a-SiOₓ (x = 1.75, Si40O70 model), reaction Si-O + HF → Si-F + H-O of one molecule with one Si-O bond, post-reaction structure for a 1.62 Å scissile bond chosen as representative, where the attacked silicon had 4 O ligands and the leaving oxygen bound 2 Si at 125° to the bond by r2SCAN+rVV10 (remark: the glass is a bond-switching model; the attacked bond doesn't fully break) -> distance from the attacked Si to the leaving O 2.07 Å, distance from the attacked Si to the molecule's F 1.60 Å, distance from the molecule's F to the transferred H 2.38 Å, distance from the leaving O to the transferred H 0.98 Å
bare Pt(111), reaction [C5H14NSi]* + HfCl4 → Cl* + [C5H14NSi]HfCl3* at a full inhibitor layer of (dimethylamino)trimethylsilane (bound by SiMe3(NMe2) → SiC5H14N* + ½ H2; 1.8 per nm²), 1.67 nm² cell by r2SCAN+rVV10 (remark: not checked against measurements) -> reaction energy (from the separated reactants to the adsorbed products) -1.13 eV
H-passivated Si(100)-2×1 with each dimer atom bonded to one H, reaction Si-H* + HfCl4 → Si-Cl* + HfHCl3, 10 Pa gas pressure, 1.18 nm² cell by transition-state theory on ωB97M-V//r2SCAN+rVV10 (remark: r2SCAN+rVV10 missed its lab check on sticking probabilities) -> log10 of the net rate per site in s⁻¹, ignoring competing reactions (150 °C) -9.3, log10 of the net rate per site in s⁻¹, ignoring competing reactions (250 °C) -7.6, log10 of the net rate per site in s⁻¹, ignoring competing reactions (350 °C) -6.4, log10 of the net rate per site in s⁻¹, ignoring competing reactions (450 °C) -5.5
bare W(110) vs. amorphous Si3N4 (4.3 nm⁻² NH2, 4.3 nm⁻² NH), initial uptake of MoF6 with no inhibitor, p_precursor = 10 Pa by transition-state theory on rev-vdW-DF2//r2SCAN+rVV10 (no better than guessing on published processes) (remark: this method missed its lab check on sticking probabilities; first steps on ideal surfaces, not a film's selectivity; one patch of a glass that a learned potential made; the slab has a lower form; this approach missed its lab check on selectivity; uptake on W(110) may be too high) -> log10 of the uptake rate on W(110) over that on Si3N4 (250 °C) 2.2, log10 of the uptake rate on W(110) over that on Si3N4 (400 °C) 2.9, log10 of the uptake rate on W(110) over that on Si3N4 (550 °C) 3.3
tetragonal P42/nmc ZrO2 with La and Nb substituting 3.12% and 3.12% of the cations, respectively, 0 GPa, Zr30LaNbO64 quasirandom supercell, single configuration by DFT (PBEsol) (remark: the same calculation in r2SCAN+rVV10 missed its lab check) -> energy relative to the polar Pca21 phase 18.7 meV per formula unit
4H-SiC in P63mc, Ni on Si's site, 4H polytype, charge +1, spin 1/2, on the hexagonal site of Si, about Cs symmetry, nucleus: C with 4 Si at 1.88 to 1.89 Å, 4.75 Å from the atom with the most spin by r2SCAN on HSE06 geometries -> net spin on the atom (in its Voronoi cell) 0.021 electrons
bare cubic TaN(100), distorted, Mo atom (bonded to 6 F, and to N of the surface) of intact adsorbed MoF6, coverage 0.65 per nm² by PBEsol ΔSCF on r2SCAN+rVV10 geometries (remark: not checked against measurements; the thin slab distorts; the surface is metastable, as it has a lower form; the slab is probably too thin, so it may be 0.4 eV off; at best metastable, as a reacted form is lower; less sure for a transition metal in a compound) -> core-level Mo 3d5/2 binding-energy shift (relative to Mo bonded to 6 F in gaseous MoF6, after adding the adsorbate-free surface's work function) -9.46 eV
reaction of adsorbed NH with adsorbed O to form adsorbed OH and adsorbed N on molybdenum (110) by optB88-vdW//rev-vdW-DF2 (remark: not checked against measurements) -> reaction energy (each species adsorbed separately) 0.92 eV
orthorhombic ScSi in Cmcm, 0.2 at.% Sc-rich by r2SCAN + transition-state theory with r2SCAN vibrations (remark: this method missed its lab check on diffusion in compounds; a lower path may exist) -> Arrhenius activation energy at 300 °C of the net-transport (not tracer) diffusivity of whole formula units (along c) 1.97 eV, log10 of the net-transport (not tracer) diffusivity of whole formula units in cm²/s at 100 °C (along c) -30.1, log10 of the net-transport (not tracer) diffusivity of whole formula units in cm²/s at 300 °C (along c) -20.8, log10 of the net-transport (not tracer) diffusivity of whole formula units in cm²/s at 400 °C (along c) -18.3, prefactor of the net-transport (not tracer) diffusivity of whole formula units (along c) 0.0003 cm²/s, activation volume of the net-transport (not tracer) diffusivity of whole formula units (along c) 0.29 atomic volumes
an antiparallel bilayer of SnS2 on GaSe in AbbA CbA stacking, sites lettered from the bottom, anions in capitals, strained to a common lattice by optB86b-vdW (remark: not checked against measurements) -> valence band maximum relative to the vacuum above -6.055 eV, conduction band minimum relative to the vacuum above -5.464 eV
P–Rh pair (neutral atoms, isolated), lowest-lying state found, measured from the free-atom dissociation limit by scalar-relativistic r2SCAN (remark: not checked against measurements) -> interaction energy (0.5 Å apart) 1246.4 eV, interaction energy (0.6 Å apart) 712.7 eV, interaction energy (0.7 Å apart) 432.7 eV, interaction energy (0.8 Å apart) 268.8 eV, interaction energy (0.9 Å apart) 163.6 eV, interaction energy (1 Å apart) 97.85 eV
β-Ga2O3 in C2/m, Ti on Ga's site next to a vacancy of Ga, charge 0, spin 1, on the Ga site with 4 O at a mean 1.84 Å and the Ga site with 4 O at a mean 1.84 Å, about C2h symmetry, nucleus: Ti with 6 O at 1.96 to 1.97 Å, part of the defect, 3.71 Å from the atom with the most spin by PBEsol on HSE06 geometries (remark: not checked against measurements; the sign means little, as η is near 1) -> quadrupole coupling eQVzz/h of ⁴⁷Ti -20.3 MHz